DFT results

## Ce1 Np1 S4 (P4/mmm), neptunium-237 Mössbauer spectra
r2SCAN results
Np Mössbauer isomer shift with respect to NpAl2: 3 mm/s

## Au1 Np1 Sr1 Te3 (Cmcm), neptunium-237 Mössbauer spectra
r2SCAN+rVV10 results
Np Mössbauer isomer shift with respect to NpAl2: 28 mm/s

## Cs3 Np3 S8 Sn1 (R-3m), neptunium-237 Mössbauer spectra
r2SCAN+rVV10 results
Np Mössbauer isomer shift with respect to NpAl2: 12 mm/s

## NpBr4 (neptunium(IV) bromide) (C2/m), neptunium-237 Mössbauer spectra
r2SCAN+rVV10 results
Np Mössbauer isomer shift with respect to NpAl2: 1 mm/s

## Np1 Rb3 Te6 U2 (C2/m), neptunium-237 Mössbauer spectra
r2SCAN+rVV10 results
Np Mössbauer isomer shift with respect to NpAl2: 25 mm/s

## Cs4CaNp3O12 (Im-3m), 237Np Mössbauer spectrum
r2SCAN results
Np Mössbauer isomer shift with respect to NpAl2: -56 mm/s

## Br2 Cl4 Cs2 Np1 (I4/mmm), neptunium-237 Mössbauer spectra
r2SCAN results
Np Mössbauer isomer shift with respect to NpAl2: -5 mm/s